Calculated properties

MgO in Pm-3n was studied in DFT (LDA), where its formation energy equals -2.89 eV/atom. Experiment gives MgO (Fm-3m) a formation enthalpy of -603 kJ/mol (from combustion enthalpy of the element).